Relaxed structures from a DFT study of Au on Al's site at the 1/2⟨110⟩ 60° dislocation in Al (Fm-3m)

They can include metastable forms and reference structures, such as a clean host or a free molecule. Learned potentials proposed many of the starting structures, and made any amorphous part.

The defect in the dipole's cell (Al629Au), relaxed in PBEsol with the first 429 atoms held:
630
Lattice="43.3893 0 -0.7098 1.2841 27.7781 0.7352 0 0 8.5178" pbc="T T T"
Al 42.283 10.453 -0.291
Al 39.009 12.646 -0.262
Al 24.313 5.518 -0.17
Al 40.767 8.048 -0.192
Al 37.442 10.248 -0.186
Al 34.174 12.468 -0.155
Al 36.067 0.99 -0.058
Al 32.639 3.179 -0.118
Al 37.671 3.33 -0.068
Al 29.294 5.449 -0.14
Al 34.268 5.519 -0.109
Al 39.254 5.678 -0.104
Al 26.018 7.792 -0.125
Al 30.944 7.769 -0.119
Al 21.109 7.94 -0.125
Al 35.867 7.873 -0.133
Al 27.684 10.086 -0.096
Al 32.569 10.109 -0.125
Al 22.811 10.21 -0.08
Al 41.154 1.187 -0.003
Al 42.734 3.523 -0.03
Al 2.209 8.272 0.344
Al 3.698 10.674 0.251
Al 0.896 5.864 0.652
Al 2.873 1.386 0.794
Al 4.491 3.717 0.83
Al 39.265 24.295 0.781
Al 44.328 24.488 0.819
Al 40.845 26.63 0.753
Al 41.233 19.77 0.943
Al 42.745 22.14 0.854
Al 8.019 1.49 0.991
Al 42.991 15.171 1.014
Al 39.718 17.365 1.043
Al 13.153 1.408 1.09
Al 9.747 3.768 1.118
Al 6.125 5.994 1.135
Al 41.42 12.756 1.096
Al 38.171 14.949 1.142
Al 14.944 3.61 1.175
Al 21.814 5.596 1.242
Al 43.195 8.152 1.166
Al 39.868 10.345 1.187
Al 36.594 12.546 1.214
Al 35.153 3.246 1.332
Al 26.805 5.466 1.262
Al 31.78 5.468 1.298
Al 36.758 5.592 1.316
Al 16.768 5.804 1.251
Al 41.759 5.77 1.322
Al 11.492 6.012 1.274
Al 28.48 7.762 1.299
Al 33.406 7.808 1.298
Al 23.559 7.853 1.292
Al 18.676 8.045 1.302
Al 38.322 7.954 1.264
Al 13.914 8.303 1.338
Al 25.244 10.131 1.331
Al 30.127 10.079 1.312
Al 35.008 10.167 1.269
Al 38.609 1.086 1.392
Al 40.196 3.424 1.367
Al 9.278 8.399 1.398
Al 20.391 10.314 1.353
Al 15.6 10.571 1.396
Al 17.28 12.84 1.433
Al 10.841 10.766 1.463
Al 12.485 13.056 1.479
Al 14.131 15.335 1.505
Al 9.285 15.421 1.545
Al 15.8 17.611 1.541
Al 2.543 26.828 1.519
Al 4.59 8.361 1.597
Al 6.091 10.733 1.584
Al 7.673 13.087 1.55
Al 4.438 15.35 1.617
Al 1.169 17.57 1.647
Al 6.042 17.709 1.586
Al 10.927 17.733 1.557
Al 2.744 19.945 1.594
Al 12.593 20.028 1.586
Al 7.667 20.05 1.58
Al 4.342 22.299 1.57
Al 14.298 22.302 1.631
Al 9.317 22.37 1.6
Al 5.97 24.639 1.578
Al 7.621 26.969 1.622
Al 2.851 12.971 1.67
Al 10.992 24.67 1.651
Al 12.698 26.944 1.728
Al 1.298 10.569 1.763
Al 1.9 3.621 2.147
Al 38.295 26.529 2.14
Al 0.314 1.288 2.159
Al 3.465 5.945 2.217
Al 41.802 24.394 2.223
Al 43.389 26.731 2.198
Al 5.437 1.463 2.298
Al 43.678 19.864 2.326
Al 40.24 22.048 2.268
Al 7.12 3.751 2.441
Al 43.83 12.869 2.449
Al 42.132 17.473 2.403
Al 38.805 19.665 2.425
Al 15.714 1.298 2.523
Al 10.59 1.477 2.476
Al 42.283 10.453 2.548
Al 40.58 15.061 2.495
Al 37.313 17.248 2.538
Al 17.508 3.488 2.596
Al 12.357 3.721 2.583
Al 40.767 8.048 2.648
Al 39.009 12.646 2.577
Al 35.76 14.847 2.631
Al 32.639 3.179 2.722
Al 29.294 5.449 2.7
Al 24.312 5.518 2.669
Al 34.268 5.519 2.73
Al 19.304 5.694 2.663
Al 39.254 5.678 2.736
Al 14.176 5.92 2.684
Al 8.78 6.023 2.666
Al 26.018 7.792 2.714
Al 30.943 7.769 2.72
Al 21.109 7.94 2.714
Al 35.867 7.873 2.706
Al 16.274 8.166 2.736
Al 27.684 10.086 2.743
Al 32.569 10.109 2.714
Al 37.442 10.248 2.653
Al 34.174 12.468 2.684
Al 36.067 0.99 2.781
Al 41.154 1.187 2.837
Al 37.671 3.33 2.771
Al 42.734 3.523 2.809
Al 11.592 8.408 2.785
Al 22.811 10.21 2.76
Al 17.988 10.436 2.791
Al 13.221 10.698 2.846
Al 19.672 12.708 2.832
Al 6.946 8.365 2.88
Al 8.466 10.761 2.934
Al 14.886 12.964 2.875
Al 10.078 13.096 2.929
Al 16.541 15.235 2.907
Al 11.711 15.399 2.942
Al 5.264 13.044 3.023
Al 6.861 15.402 2.995
Al 3.602 17.651 3.031
Al 8.484 17.739 2.988
Al 13.367 17.689 2.969
Al 5.204 20.01 3.003
Al 15.051 19.967 3.008
Al 10.131 20.057 3.002
Al 1.852 22.226 2.984
Al 6.83 22.35 3.002
Al 11.806 22.353 3.037
Al 3.457 24.572 2.968
Al 8.481 24.676 3.034
Al 5.082 26.911 2.983
Al 3.698 10.674 3.091
Al 2.017 15.271 3.087
Al 13.506 24.626 3.097
Al 10.161 26.978 3.105
Al 2.209 8.272 3.184
Al 15.237 26.868 3.173
Al 0.896 5.864 3.491
Al 2.873 1.386 3.633
Al 39.265 24.295 3.62
Al 40.845 26.63 3.592
Al 4.491 3.717 3.669
Al 42.745 22.14 3.694
Al 44.328 24.488 3.658
Al 8.019 1.49 3.83
Al 41.233 19.77 3.782
Al 13.153 1.408 3.929
Al 41.42 12.756 3.935
Al 42.991 15.171 3.853
Al 39.718 17.365 3.882
Al 14.944 3.61 4.014
Al 9.747 3.768 3.958
Al 6.125 5.994 3.974
Al 43.195 8.152 4.005
Al 39.868 10.345 4.027
Al 38.171 14.949 3.981
Al 26.805 5.466 4.102
Al 31.78 5.468 4.137
Al 21.814 5.596 4.082
Al 16.768 5.804 4.09
Al 11.492 6.012 4.114
Al 28.48 7.762 4.138
Al 33.406 7.808 4.137
Al 23.559 7.853 4.131
Al 18.676 8.045 4.142
Al 38.322 7.954 4.104
Al 35.008 10.167 4.108
Al 36.594 12.546 4.053
Al 38.609 1.086 4.231
Al 35.153 3.246 4.171
Al 40.196 3.424 4.206
Al 36.758 5.592 4.155
Al 41.759 5.77 4.161
Al 13.914 8.303 4.177
Al 9.278 8.399 4.238
Al 25.244 10.131 4.17
Al 30.127 10.079 4.152
Al 20.391 10.314 4.192
Al 15.6 10.571 4.235
Al 10.841 10.766 4.302
Al 17.28 12.84 4.272
Al 12.485 13.056 4.318
Al 14.131 15.335 4.344
Al 4.59 8.361 4.436
Al 6.091 10.733 4.423
Al 7.673 13.087 4.389
Al 9.285 15.421 4.384
Al 15.8 17.611 4.38
Al 6.042 17.709 4.425
Al 10.927 17.733 4.397
Al 2.744 19.945 4.433
Al 12.593 20.028 4.425
Al 7.667 20.05 4.419
Al 4.342 22.299 4.409
Al 9.317 22.37 4.44
Al 5.97 24.639 4.417
Al 2.543 26.828 4.358
Al 2.851 12.971 4.509
Al 4.438 15.35 4.456
Al 1.169 17.57 4.487
Al 14.298 22.302 4.47
Al 10.992 24.67 4.49
Al 7.621 26.969 4.461
Al 1.298 10.569 4.602
Al 12.698 26.944 4.567
Al 0.314 1.288 4.998
Al 1.9 3.621 4.986
Al 38.295 26.529 4.98
Al 43.389 26.731 5.037
Al 5.437 1.463 5.137
Al 3.465 5.945 5.056
Al 40.24 22.048 5.107
Al 41.802 24.394 5.062
Al 42.132 17.473 5.243
Al 43.678 19.864 5.165
Al 10.59 1.477 5.316
Al 7.12 3.751 5.281
Al 43.83 12.869 5.289
Al 40.58 15.061 5.334
Al 38.805 19.665 5.265
Al 15.714 1.298 5.362
Al 17.508 3.488 5.436
Al 12.357 3.721 5.422
Al 42.283 10.453 5.387
Al 39.009 12.646 5.417
Al 37.313 17.248 5.377
Al 29.294 5.449 5.539
Al 24.312 5.518 5.508
Al 19.304 5.694 5.502
Al 14.176 5.92 5.523
Al 8.78 6.023 5.506
Al 35.867 7.873 5.545
Al 40.767 8.048 5.487
Al 37.442 10.248 5.493
Al 34.174 12.468 5.523
Al 35.76 14.847 5.471
Al 36.067 0.99 5.62
Al 32.639 3.179 5.561
Al 37.671 3.33 5.61
Al 42.734 3.523 5.648
Al 34.268 5.519 5.57
Al 39.254 5.678 5.575
Al 26.018 7.792 5.553
Al 30.944 7.769 5.56
Al 21.109 7.94 5.553
Al 16.274 8.166 5.576
Al 11.592 8.408 5.624
Al 27.684 10.086 5.582
Al 32.569 10.109 5.554
Al 22.811 10.21 5.599
Al 17.988 10.436 5.63
Al 41.154 1.187 5.676
Al 6.946 8.365 5.72
Al 13.221 10.698 5.685
Al 19.672 12.708 5.671
Al 14.886 12.964 5.714
Al 16.541 15.235 5.746
Al 8.466 10.761 5.773
Al 10.078 13.096 5.768
Al 6.861 15.402 5.835
Al 11.711 15.399 5.781
Al 8.484 17.739 5.827
Al 13.367 17.689 5.809
Al 5.204 20.01 5.842
Al 15.051 19.967 5.847
Al 10.131 20.057 5.841
Al 1.852 22.226 5.823
Al 6.83 22.35 5.841
Al 3.457 24.572 5.807
Al 5.082 26.911 5.823
Al 3.698 10.674 5.93
Al 5.264 13.044 5.863
Al 2.017 15.271 5.926
Al 3.602 17.651 5.871
Al 11.806 22.353 5.877
Al 13.506 24.626 5.936
Al 8.481 24.676 5.873
Al 10.161 26.978 5.945
Al 2.209 8.272 6.023
Al 15.237 26.868 6.012
Al 0.896 5.864 6.33
Al 40.845 26.63 6.432
Al 2.873 1.386 6.472
Al 4.491 3.717 6.508
Al 42.745 22.14 6.533
Al 39.265 24.295 6.459
Al 44.328 24.488 6.497
Al 41.233 19.77 6.622
Al 8.019 1.49 6.669
Al 42.991 15.171 6.692
Al 39.718 17.365 6.722
Al 13.153 1.408 6.769
Al 9.747 3.768 6.797
Al 6.125 5.994 6.814
Al 43.195 8.152 6.845
Al 41.42 12.756 6.775
Al 38.171 14.949 6.82
Al 14.944 3.61 6.853
Al 26.805 5.466 6.941
Al 21.814 5.596 6.921
Al 16.768 5.804 6.929
Al 38.322 7.954 6.943
Al 35.008 10.167 6.948
Al 39.868 10.345 6.866
Al 36.594 12.546 6.893
Al 35.153 3.246 7.01
Al 40.196 3.424 7.046
Al 31.78 5.468 6.976
Al 36.758 5.592 6.995
Al 41.759 5.77 7
Al 11.493 6.012 6.953
Al 28.48 7.762 6.977
Al 33.406 7.808 6.976
Al 23.559 7.853 6.971
Al 18.676 8.045 6.981
Al 13.914 8.303 7.016
Al 25.244 10.131 7.01
Al 30.127 10.079 6.991
Al 20.391 10.314 7.032
Al 38.609 1.086 7.071
Al 9.278 8.399 7.077
Al 15.6 10.571 7.074
Al 10.841 10.766 7.142
Al 17.28 12.84 7.112
Al 7.673 13.087 7.228
Al 12.485 13.056 7.157
Al 14.131 15.335 7.183
Al 9.285 15.421 7.223
Al 15.8 17.611 7.219
Al 10.927 17.733 7.236
Al 4.342 22.299 7.248
Al 2.543 26.828 7.197
Al 4.59 8.361 7.275
Al 6.091 10.733 7.262
Al 2.851 12.971 7.348
Al 4.438 15.35 7.295
Al 1.169 17.57 7.326
Al 6.042 17.709 7.265
Al 2.744 19.945 7.273
Al 12.593 20.028 7.264
Al 7.667 20.05 7.258
Al 14.298 22.302 7.31
Al 9.317 22.37 7.279
Al 5.97 24.639 7.256
Al 10.992 24.67 7.33
Al 7.621 26.969 7.301
Al 1.298 10.569 7.442
Al 12.698 26.944 7.406
Al 0.314 1.288 7.838
Al 1.9 3.621 7.826
Al 38.295 26.529 7.819
Al 3.465 5.945 7.895
Al 40.24 22.048 7.947
Al 41.802 24.394 7.901
Al 43.389 26.731 7.876
Al 5.437 1.463 7.977
Al 43.678 19.864 8.005
Al 7.12 3.751 8.12
Al 43.83 12.869 8.128
Al 42.132 17.473 8.082
Al 38.805 19.665 8.104
Al 15.714 1.298 8.202
Al 10.59 1.477 8.155
Al 40.58 15.061 8.174
Al 37.313 17.248 8.217
Al 17.508 3.488 8.275
Al 12.357 3.721 8.262
Al 19.304 5.694 8.341
Al 8.78 6.023 8.345
Al 35.76 14.847 8.31
Al 14.176 5.92 8.362
Al 16.274 8.166 8.415
Al 11.592 8.408 8.464
Al 17.988 10.436 8.47
Al 13.221 10.698 8.524
Al 19.672 12.708 8.511
Al 6.946 8.365 8.559
Al 8.466 10.761 8.613
Al 14.886 12.964 8.553
Al 10.078 13.096 8.607
Al 16.541 15.235 8.586
Al 11.711 15.399 8.621
Al 13.367 17.689 8.648
Al 3.457 24.572 8.647
Al 5.264 13.044 8.702
Al 6.861 15.402 8.674
Al 3.602 17.651 8.71
Al 8.484 17.739 8.667
Al 5.204 20.01 8.681
Al 15.051 19.967 8.687
Al 10.131 20.057 8.68
Al 1.852 22.226 8.663
Al 6.83 22.35 8.681
Al 11.806 22.353 8.716
Al 8.481 24.676 8.713
Al 5.082 26.911 8.662
Al 2.017 15.271 8.766
Al 13.506 24.626 8.776
Al 10.161 26.978 8.784
Al 15.237 26.868 8.852
Al 25.914 0.856 -0.263
Al 20.826 1.059 -0.305
Al 30.98 0.84 -0.159
Al 27.616 3.147 -0.188
Al 22.585 3.273 -0.233
Al 29.324 12.399 -0.084
Al 30.936 14.73 -0.088
Al 24.481 12.488 -0.044
Al 26.128 14.768 -0.018
Al 29.369 19.396 0.061
Al 24.665 19.481 0.126
Au 26.743 21.908 0.227
Al 28.803 23.933 0.34
Al 23.621 24.225 0.29
Al 32.555 21.817 0.352
Al 25.449 26.403 0.37
Al 30.572 26.297 0.476
Al 34.151 24.111 0.637
Al 35.745 26.438 0.668
Al 37.719 21.953 0.812
Al 23.374 0.953 1.127
Al 18.272 1.179 1.109
Al 36.406 19.545 1.114
Al 28.444 0.832 1.196
Al 25.108 3.19 1.204
Al 20.052 3.373 1.179
Al 34.917 17.14 1.211
Al 33.529 0.911 1.317
Al 30.126 3.14 1.266
Al 31.749 12.416 1.306
Al 33.348 14.77 1.277
Al 26.9 12.421 1.358
Al 22.072 12.587 1.394
Al 28.53 14.729 1.372
Al 23.73 14.862 1.428
Al 30.15 17.049 1.367
Al 31.689 19.431 1.412
Al 18.94 15.112 1.468
Al 25.4 17.136 1.456
Al 20.62 17.383 1.511
Al 27.027 19.493 1.491
Al 22.323 19.656 1.569
Al 17.497 19.88 1.587
Al 29.946 21.775 1.631
Al 24.335 21.886 1.635
Al 19.293 22.127 1.641
Al 26.205 24.118 1.74
Al 21.088 24.338 1.708
Al 16.024 24.55 1.695
Al 28.016 26.307 1.817
Al 22.887 26.526 1.783
Al 17.782 26.763 1.767
Al 31.539 24.074 1.875
Al 33.185 26.364 2.008
Al 35.159 21.872 2.096
Al 36.714 24.198 2.157
Al 20.825 1.06 2.536
Al 25.916 0.867 2.573
Al 27.618 3.146 2.65
Al 22.586 3.273 2.606
Al 30.99 0.85 2.682
Al 32.524 17.077 2.718
Al 34.028 19.451 2.7
Al 29.324 12.402 2.757
Al 24.481 12.489 2.797
Al 30.936 14.731 2.753
Al 26.129 14.771 2.822
Al 27.768 17.08 2.832
Al 21.334 14.981 2.868
Al 23.015 17.255 2.906
Al 18.218 17.504 2.949
Al 29.327 19.434 2.892
Al 24.697 19.513 2.964
Al 19.925 19.772 3.001
Al 27.206 21.84 3.002
Al 21.808 22.02 3.063
Al 16.792 22.225 3.058
Al 23.667 24.198 3.133
Al 18.551 24.45 3.123
Al 32.512 21.819 3.195
Al 28.907 24.052 3.176
Al 25.449 26.418 3.222
Al 20.332 26.648 3.192
Al 30.601 26.326 3.312
Al 34.131 24.103 3.478
Al 35.74 26.435 3.508
Al 37.718 21.954 3.651
Al 18.271 1.179 3.949
Al 28.448 0.833 4.036
Al 23.373 0.957 3.967
Al 25.108 3.188 4.044
Al 20.052 3.374 4.018
Al 34.915 17.141 4.049
Al 36.406 19.545 3.953
Al 30.128 3.142 4.107
Al 31.749 12.416 4.145
Al 33.348 14.771 4.116
Al 33.529 0.909 4.158
Al 26.902 12.424 4.199
Al 22.071 12.586 4.233
Al 28.53 14.736 4.211
Al 30.143 17.062 4.203
Al 23.73 14.863 4.265
Al 18.94 15.111 4.307
Al 25.4 17.138 4.298
Al 20.625 17.385 4.349
Al 31.66 19.444 4.252
Al 27.016 19.469 4.358
Al 22.338 19.662 4.407
Al 17.497 19.881 4.426
Al 29.858 21.794 4.479
Al 24.49 21.895 4.457
Al 19.289 22.128 4.479
Al 21.093 24.34 4.546
Al 16.025 24.55 4.534
Al 26.282 24.083 4.557
Al 22.891 26.522 4.621
Al 17.78 26.765 4.606
Al 31.506 24.063 4.716
Al 28.025 26.33 4.662
Al 33.179 26.356 4.848
Al 35.16 21.872 4.933
Al 36.716 24.199 4.996
Al 25.919 0.863 5.419
Al 20.826 1.061 5.373
Al 22.585 3.272 5.446
Al 30.989 0.848 5.521
Al 27.619 3.146 5.49
Al 34.023 19.454 5.534
Al 29.323 12.402 5.595
Al 24.482 12.487 5.635
Al 30.936 14.732 5.589
Al 32.521 17.08 5.555
Al 26.13 14.77 5.66
Al 21.333 14.981 5.705
Al 27.77 17.078 5.678
Al 23.014 17.254 5.747
Al 18.218 17.504 5.786
Al 29.323 19.436 5.752
Al 24.698 19.517 5.812
Al 19.925 19.773 5.836
Al 27.187 21.842 5.915
Al 21.813 22.02 5.883
Al 16.791 22.225 5.898
Al 32.506 21.822 6.03
Al 28.902 24.05 6.024
Al 23.674 24.201 5.965
Al 18.552 24.45 5.961
Al 25.453 26.423 6.045
Al 20.332 26.648 6.032
Al 30.598 26.322 6.156
Al 34.129 24.101 6.318
Al 35.737 26.434 6.348
Al 37.722 21.952 6.49
Al 23.376 0.953 6.807
Al 18.272 1.179 6.788
Al 36.405 19.544 6.79
Al 28.446 0.831 6.878
Al 30.127 3.139 6.946
Al 25.108 3.19 6.884
Al 20.053 3.373 6.858
Al 34.916 17.139 6.886
Al 33.527 0.908 6.997
Al 26.9 12.422 7.037
Al 31.749 12.415 6.984
Al 33.347 14.771 6.955
Al 30.147 17.056 7.045
Al 22.072 12.586 7.071
Al 28.53 14.73 7.051
Al 23.73 14.861 7.103
Al 18.94 15.111 7.147
Al 25.4 17.133 7.136
Al 31.684 19.431 7.084
Al 20.62 17.381 7.187
Al 27.024 19.479 7.232
Al 22.321 19.653 7.242
Al 17.497 19.879 7.266
Al 29.896 21.777 7.331
Al 24.347 21.884 7.289
Al 19.292 22.126 7.317
Al 26.225 24.125 7.378
Al 21.09 24.338 7.382
Al 16.024 24.55 7.373
Al 17.781 26.763 7.446
Al 28.026 26.302 7.513
Al 22.884 26.53 7.455
Al 31.515 24.063 7.566
Al 33.176 26.357 7.689
Al 35.168 21.868 7.77
Al 36.716 24.198 7.832
Al 32.527 17.073 8.395
Al 34.034 19.444 8.371
Al 21.333 14.978 8.546
Al 27.767 17.077 8.518
Al 23.005 17.241 8.584
Al 18.217 17.504 8.626
Al 19.926 19.774 8.678
Al 21.817 22.018 8.73
Al 16.79 22.226 8.738
Al 18.554 24.448 8.801
Al 20.329 26.649 8.871
